Simulation summary

With PBEsol, we obtain for monoclinic YAgPb<sub>2</sub>S<sub>4</sub> (space group #10) an arithmetic mean of the Voigt and Reuss shear moduli of 26.93 GPa, a Hill-averaged Young's modulus of 71.56 GPa, a maximum phonon frequency at Γ (simulation cell) of 282.3 cm-1, a Poisson's ratio (Voigt–Reuss–Hill average) of 0.329, an isotropic aggregate V<sub>P</sub> of 3.977 km/s and a polycrystalline transverse sound velocity of 2.008 km/s.

Calculations on HfZrN2 (space group P-6m2) with PET-MAD-S 1.6 (machine-learned potential) yield an arithmetic mean of the Voigt and Reuss shear moduli of 173.0 GPa, a Hill-averaged Young's modulus of 412.7 GPa, a C<sub>11</sub> of 463.7 GPa, a C<sub>12</sub> of 86.76 GPa, a C<sub>13</sub> of 99.99 GPa and a C<sub>33</sub> of 517.4 GPa.